Ga₂Al₂PSb₂As in Pmm2 | PET-OMat-S (machine-learned potential) | longitudinal speed of sound in a polycrystal: 4.825 km/s | transverse speed of sound in a polycrystal: 2.787 km/s | elastic Debye temperature: 310.9 K
Al₃PAs₂ in Pm, neutral missing As atom (site 3 of 4), 48-atom supercell, referenced to the pure elements | MS1 (remark: doubtful: it includes the strain energy of another functional's geometry) | defect formation energy: 4.4 eV
vanadium manganese telluride VMn₃Te₈, 2D form | PBEsol | work function: 4.6 eV
Ru-Co-Ni-Al compound Ru₂Co₂NiAl₅ in Amm2, (0 1 0) surface, d_slab = 4.1 Å | PBEsol | surface energy: 2.5 J/m²